[DFT-r2SCAN] CoAl2 (P21/c): bulk modulus K = 152 GPa